According to HSE06, TeO₂F₂ (space group I4₁md, No. 109) has a calculated E_gap of 2.76 eV.

According to r2SCAN, Mg5VO6 (space group R-3m) has a G of 128 GPa and an E-modulus of 307 GPa.

According to r2SCAN, BiOsO4 (space group Cmcm) has a calculated E_gap of 0.69 eV.

According to r2SCAN, Mo₃VMgN₆ (space group P6̄c2, No. 188) has a largest site-resolved magnetic moment of 0.93 μ_B, a volume magnetization μ_0M of 0.11 T, a modulus of the electron spin polarization P(E_F) of 72 % and a ferromagnetic stabilization energy relative to the lowest competing magnetic order of 11 meV per magnetic atom.

At the PBEsol+DMFT at 600 K with a fixed double counting, paramagnetic level, Ru₃CrSi₃ (space group Pnma, No. 62) (double counting: fixed, bands: pbesol, kelvin: 600) shows an energy gap from paramagnetic DMFT of 0.0 eV, a DMFT local moment m_loc on long timescales of 2.38 μ_B and an equal-time local moment from DMFT of 2.91 μ_B.

According to r2SCAN+rVV10, SrCr2Te4 (space group Imma) has a formation energy per atom of -0.80 eV per atom.

At the r2SCAN+U level, FeNi₆O₇ (space group R3̄, No. 148) shows a net magnetic moment μ of 0.00 Bohr magnetons per atom.

According to r2SCANh, Ta₂TiO₇ (space group C2/m, No. 12) has a formation energy per atom of -3.15 eV per atom.